First-principles data

compound & space group & system & method & remark & result \\
\hline
Ruddlesden-Popper TiSr$_2$O$_4$ & - & - & hybrid DFT (HSE06) & - & calculated lowest direct bandgap 3.695 eV \\
BaCaMg & I4mm & - & DFT (LDA) & - & formation energy from the elements -0.04 eV/atom \\
Al$_2$ZnCdLa & I-4m2, no. 119 & - & r2SCAN+D4 & - & formation energy from the elements -0.40 eV/atom \\
ordered CdS$_{0.5}$Se$_{0.5}$ & P-4m2, no. 115 & under biaxial strain of +4.5% in the (110) plane & evGW@r2SCAN & - & calculated VBM–CBM gap 1.57 eV \\
NbFr$_2$SeI$_3$Cl$_2$ & Cm, no. 8 & - & r2SCAN+D3(BJ)-ATM & - & hole effective mass m$_h$* harmonically averaged over directions 0.777 m0 \\
Ga$_2$LiRbS$_4$ & I-4, no. 82 & - & PET-OMAD-S (machine-learned potential) & without LO-TO splitting & highest Γ-point phonon frequency 356 cm^-1 \\
AlGaS$_3$ & R3c, no. 161 & - & DFT (r2SCAN) & - & elastic stiffness constant C$_{13}$ 56.18 GPa; elastic stiffness constant C$_{33}$ 182.4 GPa; elastic stiffness constant C$_{44}$ 36.11 GPa; Poisson's ratio ν$_H$ in the Hill approximation 0.303; polycrystalline longitudinal sound velocity 6.743 km/s; v$_t$ (polycrystal) 3.583 km/s \\
Zn3Al3SbAs2Se3 & Cm & - & hybrid DFT (HSE06) & - & formation energy from the elements -0.68 eV/atom \\
ordered MgS$_{0.5}$Se$_{0.5}$ & R-3m, no. 166 & under biaxial strain of -2% in the (0001) plane & MN12-SX & - & calculated lowest direct bandgap 4.193 eV \\
chalcopyrite SnZnN$_2$ & - & under biaxial strain of +1% in the (001) plane & DFT (PBEsol) & - & calculated VBM–CBM gap 0.00 eV \\
Mn$_2$Ge & P6$_3$/mmc, no. 194 & - & DFT (LDA) & - & total magnetic moment per atom 1.70 μ_B/atom \\
AlZnRh$_2$ & P4/mmm, no. 123 & - & PET-MAD-S 1.6 (machine-learned potential) & without LO-TO splitting & highest Γ-point phonon frequency 341 cm^-1 \\
Bi2S2Se & Immm & - & PET-OMat-S+D3(BJ) (machine-learned potential) & - & lowest zone-center optical phonon frequency (negative if imaginary) 33.24 cm^-1 \\
gamma-H4NBr & P4/nmm & -0.75% uniaxial strain along [100] & rVV10 & - & calculated VBM–CBM gap 4.01 eV \\
GaTi$_2$ & Cmcm, no. 63 & - & DFT (PBEsol) & without LO-TO splitting & highest Γ-point phonon frequency 274 cm^-1 \\
Rb$_2$GeF$_2$Cl$_4$ & I4/mmm, no. 139 & - & DD-RSH-CAM & - & calculated VBM–CBM gap 7.18 eV \\